DFT results

compound, functional, remark, result, observed
Rh/AlAs(110), r2SCAN, -, interfacial energy -0.13 J m-2, -
Pt3Sn(111)–Li2CO3(001) interface, r²SCAN+rVV10, -, interfacial separation 2.59 Å, -
Ru5Si3(010)/YTaO4(001), r²SCAN+rVV10, -, closest atomic contact across the interface 1.73 Å; interface dipole potential 0.02 eV, -
tetragonal ZrO2(001)/Te(10-10), r²SCAN+rVV10, -, interface separation energy 0.34 J m-2; closest atomic contact across the interface 2.85 Å; interface dipole potential 0.51 eV, -
crystalline Hf3WN4–amorphous HfO2 interface, r2SCAN, a learned potential made the glass, vacuum work function of the separated metal slab 4.380 eV; rigid work of separation 1.335 J m-2, -
FeCo(110)/MoO3(100), r²SCAN+rVV10, this method failed a lab check: work of separation, interface separation energy 1.75 J m-2, -
Au(001)–Mo2N(001) interface, r²SCAN+rVV10, -, work of interfacial separation per unit area 2.78 J m-2; adhesion work (no more than twice the surface energy of the metal) 2.78 J m-2; contact angle 4 °; interfacial separation 2.39 Å, -
Ni2Si(101)/RbPrSe2(0001), r²SCAN+rVV10, this method failed a lab check: work of separation, interface separation energy 0.36 J m-2, -
Ta5B6(010)/ZrTe3(001), r²SCAN+rVV10, -, closest atomic contact across the interface 2.27 Å, -
Rh2P(110)/cubic GaN(110), r²SCAN+rVV10, -, closest atomic contact across the interface 1.71 Å; interface dipole potential 0.00 eV, -
ZrTe2/1L-MoS2, r²SCAN+rVV10, -, unrelaxed W_sep 0.268 J m-2; interfacial spacing 3.492 Å; contact work function 5.037 eV; change in vacuum level upon adsorption of the 2D material 0.012 eV, -
Cr2AlC(10-10)/Ta2Te3(20-1), r²SCAN+rVV10, -, interface separation energy 0.55 J m-2; closest atomic contact across the interface 2.57 Å; Φ(film) − Φ(substrate) -0.39 eV, -
F-43m InP(110) on F-43m InAs(110), HSE06, this method missed its lab check, conduction band step from the substrate to the film 0.67 eV, the interface of InP with InAs: conduction band offset = 0.5 eV (InP's edge is the higher)
ZnTe(110)/CuAlTe2(110) junction, r²SCAN+rVV10 with dielectric-dependent hybrid r²SCAN band edges, this method missed its lab check, conduction band step from the substrate to the film -0.25 eV, -
Ge/AlAs (substrate: GaAs(110)), HSE06+SOC, this method failed a lab check: barrier for electrons, conduction band step from the first layer to the second layer -0.001 eV, "the interface of Ge with AlAs: conduction band offset = 0.55 eV (AlAs's edge is the higher, 300 K)"
CdTe(110)/cubic ZnS(110), r²SCAN+rVV10, -, interface separation energy 0.26 J m-2; closest atomic contact across the interface 2.67 Å; interface dipole potential -0.32 eV, -
film of Cu15Si4(110) on ScF3(110), r²SCAN+rVV10 with HSE06 band edges, this method failed a lab check: a barrier's change between two metals on one substrate, Ec − EF at the interface 2.18 eV; EF − Ev at the interface 6.62 eV, -
Sr/InAlP2(110), r²SCAN with HSE06 band edges, this method failed a lab check: a barrier's change between two contacts on one III–V crystal; this method failed a lab check: a barrier's change between two nitrides or other such compounds on Si or Ge, Ec − EF at the interface 1.16 eV; EF − Ev at the interface 1.08 eV, -
InGaN2(110) [wurtzite (10-10)]/MgF2(101), r²SCAN+rVV10, -, interface separation energy 0.68 J m-2; closest atomic contact across the interface 2.03 Å; interface dipole potential -0.09 eV, -
ScB2/GaN(000-1), r2SCAN, -, interfacial energy 0.11 J m-2, -
GaAs0.9375P0.0625/Al0.6875Ga0.3125As on AlAs(001), HSE06+SOC, -, conduction band step from the first layer to the second layer 0.250 eV; valence band step from the second layer to the first layer 0.392 eV; calculated Eg(first layer) 1.318 eV; calculated Eg(second layer) 1.961 eV, -
ErSi on GaP(001), r2SCAN, -, interfacial energy -0.16 J m-2, -
Yb(110)/SiGe(110), r²SCAN+rVV10, -, closest atomic contact across the interface 2.86 Å; interface dipole potential -1.81 eV, -
NaxAg1−xTaO3 (x = 0.5)/NaTaO3 (substrate: SrTiO3(001)), a dielectric-dependent hybrid+SOC, -, valence band step from the second layer to the first layer 0.858 eV; calculated Eg(first layer) 3.477 eV; calculated Eg(second layer) 4.452 eV, -
Al3Sc(111)–CoSi(001) interface, r²SCAN+rVV10, -, interfacial separation 1.90 Å, -
Pd16S7(110)/ZrSe3(001), r²SCAN+rVV10, -, closest atomic contact across the interface 2.41 Å; interface dipole potential -0.14 eV, -
film of Pd(100) on MgSe(100), r²SCAN+rVV10 with HSE06 band edges, this method failed a lab check: a barrier's change between two metals on one substrate, Ec − EF at the interface 0.63 eV; EF − Ev at the interface 1.91 eV, -
P63/mmc Zr(0001) on Pnma CaSc2O4(100), r²SCAN+rVV10, this method failed a lab check: work of separation, interface separation energy 1.64 J m-2, -
Lu/CdSe(10-10), r²SCAN with HSE06 band edges, this method failed a lab check: a barrier's change between two contacts on one III–V crystal; this method failed a lab check: a barrier's change between two nitrides or other such compounds on Si or Ge, Ec − EF at the interface -0.46 eV; EF − Ev at the interface 1.87 eV, -
bilayer with WTe2 on top of PdSe2, r²SCAN+rVV10 with HSE06 band edges, -, conduction band step from the bottom layer to the top layer 0.030 eV, -
Mo3Os on 3C-SiC(001), r2SCAN, -, interfacial energy 2.24 J m-2, -
P21/c As2S3(010) on F-43m InP(110), r²SCAN+rVV10, -, interface separation energy 0.38 J m-2; closest atomic contact across the interface 2.89 Å; interface dipole potential -0.31 eV, -